Simulation summary

r²SCAN gives LiThF5 (space group I41/a) an E_hull of 0.0 meV atom⁻¹, a crystal binding energy relative to isolated atoms of 5.80 eV atom⁻¹, a crystal density of 5.89 g/cm3 and a SOC-corrected formation energy of -4.097 eV atom⁻¹.